{"formula": "beta-gallium sesquioxide", "sg": "#12", "case": "lithium–silicon complex (LiGa–SiGa), defect charge -1, Ga_4c and Ga_6c sites, C1 point symmetry", "xc": "r2SCAN", "mean separation of the defect's silicon atom from 4 neighbouring oxygen atoms [Å]": 1.647, "total spin magnetic moment [μ_B]": 0}
{"formula": "hexagonal lanthanum sesquioxide", "sg": "#164", "case": "germanium–silicon complex (GeLa–SiLa), charge state 0, C1 symmetry, close to Cs", "xc": "PBEsol at r2SCAN's lattice", "mean separation of the defect's silicon atom from 4 neighbouring oxygen atoms [Å]": 1.668}